{"formula": "SrMgLaIn intermetallic", "sg": "F-43m", "case": "point defect V(La)^×, 32-atom cell", "xc": "PBEsol", "mean radial shift ⟨Δr⟩ of the defect's first neighbours (negative if inward) [Å]": -0.170, "maximum host-atom displacement [Å]": 1.156}
{"formula": "ScTlGeBr6(11-20) surface", "sg": "P312", "case": "14.0 Å film", "xc": "r2SCAN", "ionization potential [eV]": 6.67}